Calculated properties

At the r²SCAN+rVV10 with HSE06 band edges level, the hexagonal NbN(10-10)/CuScS2(11-20) interface (remark: this method failed a lab check: a barrier's change between two metals on one substrate) shows an electron barrier height of 1.15 eV and a hole barrier height of 0.702 eV.
According to r²SCAN+rVV10 with HSE06 band edges, the Ag(110)/AgGaSe2(101) interface (remark: this method failed a lab check: a barrier's change between two metals on one substrate) has an electron barrier height of 0.528 eV and a hole barrier height of 0.861 eV. As measured, Ag on AgGaSe2 has a Schottky barrier for holes of 0.79 eV (IPEYS).
According to r²SCAN with HSE06 band edges, ZrGe2 on CdS(000-1) (remark: this method failed a lab check: a barrier's change between two contacts on one III–V crystal; this method failed a lab check: a barrier's change between two nitrides or other such compounds on Si or Ge) has an electron barrier height of 0.340 eV and a hole barrier height of 1.82 eV.
At the r²SCAN+rVV10 with HSE06 band edges level, a Ga(010) coating on YOF(0001) shows an electron barrier height of 3.02 eV.
At the r²SCAN+rVV10 with HSE06 band edges level, P-6m2 WN(10-10) on F-43m ScPtSb(100) (remark: this method failed a lab check: a barrier's change between two metals on one substrate) shows an electron barrier height of 1.02 eV and a hole barrier height of -0.243 eV.
At the r²SCAN+rVV10 with HSE06 band edges level, the LaPd3(110)/Sr2GeSe4(010) interface (remark: this method failed a lab check: a barrier's change between two metals on one substrate) shows an electron barrier height of 1.01 eV and a hole barrier height of 1.63 eV.
At the r²SCAN+rVV10 with HSE06 band edges level, TiS2/1L-HfSe2 (remark: this method failed a lab check: a barrier's change between two contacts, against spectra) shows an electron barrier height of 1.04 eV and a hole barrier height of 0.0951 eV.
According to r²SCAN+rVV10 with HSE06 band edges, Pm-3m Sc3InN(111) on Pbcm TlF(001) (remark: this method failed a lab check: a barrier's change between two metals on one substrate) has an electron barrier height of 0.382 eV and a hole barrier height of 3.11 eV.
According to r²SCAN+rVV10 with HSE06 band edges, the Nb(100)/NaMgF3(101) interface (remark: this method failed a lab check: a barrier's change between two metals on one substrate) has an electron barrier height of 2.33 eV and a hole barrier height of 7.28 eV.
At the r²SCAN+rVV10 with HSE06 band edges level, I4/m Nb5Se4(100) on Cmcm Al2TiO5(010), fit 3 (remark: this method failed a lab check: a barrier's change between two metals on one substrate) shows an electron barrier height of 0.473 eV and a hole barrier height of 4.25 eV.
According to r²SCAN+rVV10 with HSE06 band edges, the Nb5Te4(100)/Y2Ti2O7(110) interface (remark: this method failed a lab check: a barrier's change between two metals on one substrate) has an electron barrier height of 0.536 eV and a hole barrier height of 3.97 eV.
According to r²SCAN with HSE06 band edges, Yb on AlGaAs2(110) (remark: this method failed a lab check: a barrier's change between two contacts on one III–V crystal; this method failed a lab check: a barrier's change between two nitrides or other such compounds on Si or Ge) has an electron barrier height of 0.682 eV and a hole barrier height of 1.06 eV.